First-principles data

Compound  Symmetry  System  Theory  Remark  Result
SnSi4C7  P-6  -  LDA  -  atomic volume 13.3 Å^3/atom
cubic GeO4Ti  F-43m  in the GeSiO4 lattice  BLYP  doubtful  m_e* 0.74 mₑ